Formula & Symmetry & Method & Result \\
\hline
Sr2ZnBiAs & P21/m & r2SCAN+rVV10 & hole mass along the b-axis 0.054 m_e; hole effective mass mh* at 7° from the (001) normal 0.62 m_e; mh at 7° to [100] 0.78 m_e \\
CaCuGa5 & P4/mmm & r2SCAN & position of the reflectivity dip 700 nm; reflectivity at the bottom of the spectral dip 71 % \\
intermetallic Zr2CoNi & P-1 & r2SCAN & resistivity–mean free path product along the worst axis 24.5 ×10⁻¹⁶ Ω m² \\
IrTeSe & P3m1 & r2SCAN+rVV10 & number of 5d electrons per iridium atom in filled states 7.9; occupied Ir 5d band center relative to the Fermi level -2.65 eV; number of 5s electrons per tellurium atom in filled states 1.8; occupied Te 5s band center relative to the Fermi level -11.50 eV; number of 5p electrons per tellurium atom in filled states 3.9; occupied Te 5p band center relative to the Fermi level -3.42 eV \\